{"compound": "ZrTi₄Co", "space_group": "C2/m", "method": "DFT (r2SCAN)", "average QTAIM charge of Zr [e]": 0.78, "average QTAIM charge of Ti [e]": 0.33, "average QTAIM charge of Co [e]": -2.10}
{"compound": "La₂Rh₃Pt", "space_group": "R3̄m", "method": "DFT (r2SCAN)", "average QTAIM charge of La [e]": 1.40, "average QTAIM charge of Rh [e]": -0.62, "average QTAIM charge of Pt [e]": -0.96}
{"compound": "Y4AuGa12", "space_group": "Im-3m", "method": "DFT (r2SCAN)", "average QTAIM charge of Y [e]": 1.56, "average QTAIM charge of Au [e]": -1.08, "average QTAIM charge of Ga [e]": -0.43}
{"compound": "KNaNpSe₃", "space_group": "P2₁/m", "method": "r2SCAN+rVV10", "average QTAIM charge of K [e]": 0.79, "average QTAIM charge of Na [e]": 0.86, "average QTAIM charge of Np [e]": 1.91, "average QTAIM charge of Se [e]": -1.19}
{"compound": "RuRh₃Al₄", "space_group": "Pmmm", "method": "DFT (r2SCAN)", "average QTAIM charge of Ru [e]": -2.31, "average QTAIM charge of Rh [e]": -2.02, "average QTAIM charge of Al [e]": 2.10}
{"compound": "Ti₃GeC₂", "space_group": "P6₃/mmc", "method": "DFT (r2SCAN)", "average QTAIM charge of Ti [e]": 1.63, "average QTAIM charge of Ge [e]": -1.00, "average QTAIM charge of C [e]": -1.94}
{"compound": "LaZnAl₂", "space_group": "Pnma", "method": "DFT (r2SCAN)", "average QTAIM charge of La [e]": 1.39, "average QTAIM charge of Zn [e]": -1.52, "average QTAIM charge of Al [e]": 0.06}
{"compound": "Ca₃Y₂UAs₆", "space_group": "C2/m", "method": "r2SCAN+rVV10", "average QTAIM charge of Ca [e]": 1.44, "average QTAIM charge of Y [e]": 1.82, "average QTAIM charge of U [e]": 1.75, "average QTAIM charge of As [e]": -1.62}
{"compound": "Nb6GaC4", "space_group": "Cmcm", "method": "DFT (r2SCAN)", "average QTAIM charge of Nb [e]": 1.42, "average QTAIM charge of Ga [e]": -1.09, "average QTAIM charge of C [e]": -1.85}
{"compound": "Sc₂Rh₆C", "space_group": "Fm3̄m", "method": "DFT (r2SCAN)", "average QTAIM charge of Sc [e]": 1.63, "average QTAIM charge of Rh [e]": -0.43, "average QTAIM charge of C [e]": -0.67}
{"compound": "PbZnNiO₄", "space_group": "Imma", "method": "r2SCAN+U", "average QTAIM charge of Pb [e]": 2.09, "average QTAIM charge of Zn [e]": 1.33, "average QTAIM charge of Ni [e]": 1.32, "average QTAIM charge of O [e]": -1.18}
{"compound": "GeVSe₄", "space_group": "P2/m", "method": "r2SCAN+rVV10", "average QTAIM charge of Ge [e]": 0.98, "average QTAIM charge of V [e]": 1.43, "average QTAIM charge of Se [e]": -0.60}
{"compound": "spinel cadmium gallate", "method": "DFT (r2SCAN)", "average QTAIM charge of Cd [e]": 1.27, "average QTAIM charge of Ga [e]": 1.98, "average QTAIM charge of O [e]": -1.31}
{"compound": "BaPd2InSb", "space_group": "P4/nmm", "method": "DFT (r2SCAN)", "average QTAIM charge of Ba [e]": 1.29, "average QTAIM charge of Pd [e]": -0.71, "average QTAIM charge of In [e]": 0.25, "average QTAIM charge of Sb [e]": -0.12}
{"compound": "EuBi3O4Cl3", "space_group": "I4mm", "method": "r2SCAN+rVV10", "average QTAIM charge of Eu [e]": 1.78, "average QTAIM charge of Bi [e]": 1.84, "average QTAIM charge of O [e]": -1.26, "average QTAIM charge of Cl [e]": -0.75}
{"compound": "SrRhSi2", "space_group": "Cmcm", "method": "DFT (r2SCAN)", "average QTAIM charge of Sr [e]": 1.36, "average QTAIM charge of Rh [e]": -1.47, "average QTAIM charge of Si [e]": 0.05}
{"compound": "C₆H₆MnN₄S₂", "space_group": "P2₁/c", "method": "r2SCAN+rVV10", "average QTAIM charge of Mn [e]": 1.56, "average QTAIM charge of C [e]": 0.51, "average QTAIM charge of N [e]": -1.44, "average QTAIM charge of H [e]": 0.12, "average QTAIM charge of S [e]": 0.22}
{"compound": "ScFeRuSi₂", "space_group": "I4̄m2", "method": "DFT (r2SCAN)", "average QTAIM charge of Sc [e]": 1.63, "average QTAIM charge of Fe [e]": 0.13, "average QTAIM charge of Ru [e]": -1.18, "average QTAIM charge of Si [e]": -0.29}
{"compound": "CuPtPSe2", "space_group": "Cmc21", "method": "DFT (r2SCAN)", "average QTAIM charge of Cu [e]": 0.43, "average QTAIM charge of Pt [e]": 0.00, "average QTAIM charge of P [e]": 0.28, "average QTAIM charge of Se [e]": -0.35}
{"compound": "C₁₈H₁₂MnN₂O₄", "space_group": "P1̄", "method": "r2SCAN+rVV10", "average QTAIM charge of N [e]": -1.35, "average QTAIM charge of H [e]": 0.09, "average QTAIM charge of Mn [e]": 1.57, "average QTAIM charge of C [e]": 0.29, "average QTAIM charge of O [e]": -1.29}
{"compound": "K2SnI4", "space_group": "Cmmm", "method": "r2SCAN+rVV10", "average QTAIM charge of K [e]": 0.83, "average QTAIM charge of Sn [e]": 0.99, "average QTAIM charge of I [e]": -0.66}
{"compound": "CaMgSc4S8", "space_group": "R3m", "method": "DFT (r2SCAN)", "average QTAIM charge of Ca [e]": 1.52, "average QTAIM charge of Mg [e]": 1.71, "average QTAIM charge of Sc [e]": 1.90, "average QTAIM charge of S [e]": -1.35}
{"compound": "Rb₂KUF₆", "space_group": "P2₁/c", "method": "r2SCAN+U", "average QTAIM charge of Rb [e]": 0.90, "average QTAIM charge of K [e]": 0.89, "average QTAIM charge of U [e]": 2.32, "average QTAIM charge of F [e]": -0.84}
{"compound": "BaMg9Ag3", "space_group": "C2/m", "method": "DFT (r2SCAN)", "average QTAIM charge of Ba [e]": 0.99, "average QTAIM charge of Mg [e]": 0.82, "average QTAIM charge of Ag [e]": -2.78}